Crystal  System  Method  Remark  IR band intensity per simulation cell (electric field along the surface normal) [km/mol]
hydroxylated α-cristobalite SiO2(101) (single silanols, 4.9 OH/nm²)  band of the O-H stretch of weakly hydrogen-bonded OH bonded to Si (one mode per cell) at the reacting site after the step O-H* + SiMe3(NEt2) → O-SiMe2(NEt2)* + CH4, 1.6 nm² cell  r²SCAN+rVV10  not checked against measurements; the product may have lower forms  6.1